DFT results

TiSe₅ (space group No. 63) was studied in r²SCAN+SOC (remark: The undoped crystal's own electrons and holes change the coefficient by 10 μV/K or more up to 10¹⁹ per cm³ at 300 K, up to 10¹⁹ at 600 K and up to 10²⁰ at 900 K, and the second set's often at heavier doping and lower temperature too. Those values, of which some even have their sign reversed, hang on the gap, and on giving electrons and holes the same relaxation time. r2SCAN usually makes a gap too narrow. HSE06 gives these bands a gap of 0.13 eV), where its intrinsic Seebeck coefficient along the c axis at 300 K equals 134 uV/K, its intrinsic Seebeck coefficient along the c axis at 600 K equals 77 uV/K and its intrinsic Seebeck coefficient along the c axis at 900 K equals 42 uV/K.

MnTi2O5 (space group Cmcm) was studied in r²SCAN+U (remark: without LO-TO splitting), where its maximum zone-center phonon frequency (no LO-TO splitting) equals 758 cm^-1.

Within r2SCAN, ThIrGa (space group No. 189) is found to have a percent change in lattice parameter a per 1% change in volume of 0.44 and a % change in c per 1% change in cell volume of 0.13.

Ag₂SiTe₃ (space group No. 9) was studied in HSE06+SOC, where its intrinsic conductivity normalised by the relaxation time τ at 600 K equals 0.00030 ×10¹⁸ per Ω m s and its intrinsic conductivity normalised by the relaxation time τ at 900 K equals 0.012 ×10¹⁸ per Ω m s.